compound	case	method	remark	core-level Bi 4f7/2 binding energy (from the vacuum level, calibrated to one measured line) [eV]
gaseous tris(tert-butoxo)bismuth (Bi(OtBu)3)	Bi atom (bonded to 3 O), isolated gas-phase molecule	RPBE ΔSCF on r2SCAN+rVV10 geometries	its lab check passed, but lacked some of these elements; its calibration, in a metal, may not carry over	164.40